Compound  Case  Functional  Remark  ¹⁷O quadrupolar coupling constant C_Q [MHz]
amorphous In-Zn oxide (In:Zn = 1:3)  O atom (bonded to 1 In and 3 Zn; 3.03 Å from the defect) at interstitial H (charge -1; as H on metal; nearest metals Zn at 1.6 Å, Zn at 2.4 Å, Zn at 2.4 Å, Zn at 2.7 Å and Zn at 3.2 Å)  HSE06 on r2SCAN geometries  such values missed their lab check; a learned potential made the glass; usually not the lowest form at this charge; includes a lasting rearrangement of the glass  1.57